With r²SCAN+rVV10, we obtain for a neutral vacant Se site ($\mathrm{Vac_{Se}}$) in high-temperature germanium diselenide a net moment change per monovacancy (ΔM$_{vac}$) of 0.00 μ_B.

With r2SCAN meta-GGA, we obtain for a neutral vacant Mg site ($\mathrm{Vac_{Mg}}$) in MgHgSe$_{2}$ (space group No. 122) a net moment change per monovacancy (ΔM$_{vac}$) of 0.00 μ_B.

Calculations on a neutral vacant Mn site ($\mathrm{Vac_{Mn}}$) in MnGa$_{4}$ (space group No. 229) with r2SCAN meta-GGA yield a net moment change per monovacancy (ΔM$_{vac}$) of 3.95 μ_B.

With r2SCAN meta-GGA, we obtain for a neutral Cu vacancy in Cu3Ga3Te4Se2 (space group C2) a net moment change per monovacancy (ΔM$_{vac}$) of 0.00 μ_B.

With GGA-PBEsol, we obtain for a neutral Ga vacancy in Sc2GaTe (space group Cmcm) a net moment change per monovacancy (ΔM$_{vac}$) of 0.00 μ_B.

Calculations on the neutral point defect V(Si) in SbSiTe3 (space group R-3) with r²SCAN+rVV10 yield a net moment change per monovacancy (ΔM$_{vac}$) of 0.00 μ_B.

With r2SCAN meta-GGA, we obtain for a neutral vacant O site ($\mathrm{Vac_{O}}$) in Ba$_{4}$Nb$_{3}$O$_{10}$ (space group No. 139) a net moment change per monovacancy (ΔM$_{vac}$) of 1.25 μ_B.

With r2SCAN meta-GGA, we obtain for a neutral vacant N site ($\mathrm{Vac_{N}}$) in Ca$_{3}$Al$_{2}$N$_{4}$ (space group No. 15) a net moment change per monovacancy (ΔM$_{vac}$) of 1 μ_B.